Simulation summary

With LDA, we obtain for MgZnSe2 (space group P3m1) (P3m1 order with 38% unlike pairs) (remark: doubtful: it includes the strain energy of another functional's geometry) an E − E(P3m1 order, 25% unlike pairs) of 2.563 meV/atom.

With GFN1-xTB (tight binding), we obtain for GeSiC₂ (space group P6₃mc) an E − E(P3m1 order, 25% unlike pairs) of -8.792 meV/atom.

With PBE+D3(BJ), we obtain for HfSSe (space group P3̄m1) (ordered, space group P3̄m1, 38% unlike pairs) an E − E(P3m1 order, 25% unlike pairs) of -2.688 meV/atom.

Calculations on Al₂GaIn₃N₆ (space group P3m1) (ordered, space group P3m1, 12% unlike pairs) with PBE+D3 (remark: doubtful: it includes the strain energy of another functional's geometry) yield an E − E(P3m1 order, 25% unlike pairs) of -1.957 meV/atom.

Calculations on Ga₄TeSe₂S (space group P3m1) (ordered, space group P3m1, 0% unlike pairs) with r2SCAN (remark: doubtful: it includes the strain energy of another functional's geometry) yield an E − E(P3m1 order, 25% unlike pairs) of -0.212 meV/atom.

Calculations on Cd₂SSe (space group P3m1) (ordered, space group P3m1, 38% unlike pairs) with Stillinger-Weber (force field) yield an E − E(P3m1 order, 25% unlike pairs) of 0.002 meV/atom.

With PBE+D3(BJ), we obtain for In₄Te₂SeS (space group P3m1) (ordered, space group P3m1, 0% unlike pairs) an E − E(P3m1 order, 25% unlike pairs) of -1.571 meV/atom.

With MACE-MPA-0+D3(BJ) (machine-learned potential), we obtain for PtSSe (space group P6₃mc) an E − E(P3m1 order, 25% unlike pairs) of -8.524 meV/atom.

With PET-MAD-S 1.6 (machine-learned potential), we obtain for In4TeSe2S (space group P3m1) (P3m1 order with 12% unlike pairs) (remark: doubtful: it includes the strain energy of another functional's geometry) an E − E(P3m1 order, 25% unlike pairs) of -1.578 meV/atom.

Calculations on SnSiC2 (space group P63mc) (P3m1 order with 50% unlike pairs) with r2SCAN+rVV10 (remark: doubtful: it includes the strain energy of another functional's geometry) yield an E − E(P3m1 order, 25% unlike pairs) of -12.04 meV/atom.

Calculations on Ga3Al5As8 (space group P3m1) (P3m1 order with 12% unlike pairs) with PW91 (remark: doubtful: it includes the strain energy of another functional's geometry) yield an E − E(P3m1 order, 25% unlike pairs) of -0.411 meV/atom.

With Stillinger-Weber (force field), we obtain for ZnHgSe₂ (space group P3m1) (ordered, space group P3m1, 12% unlike pairs) an E − E(P3m1 order, 25% unlike pairs) of -0.006 meV/atom.

Calculations on HfSiC₂ (space group P6₃mc) (ordered, space group P3m1, 50% unlike pairs) with PBEsol yield an E − E(P3m1 order, 25% unlike pairs) of 61.68 meV/atom.

With PBE+D3, we obtain for Al₄TeSeS₂ (space group P3m1) (ordered, space group P3m1, 0% unlike pairs) (remark: doubtful: it includes the strain energy of another functional's geometry) an E − E(P3m1 order, 25% unlike pairs) of 0.427 meV/atom.

With LDA, we obtain for AlGaN₂ (space group P3m1) (ordered, space group P3m1, 38% unlike pairs) (remark: doubtful: it includes the strain energy of another functional's geometry) an E − E(P3m1 order, 25% unlike pairs) of 0.095 meV/atom.